DFT results

crystal	symmetry	case	method	surface energy per unit area [J/m2]
Nb4W2Mo3	P-3m1	(11-22) slab	DFT (r2SCAN)	3.27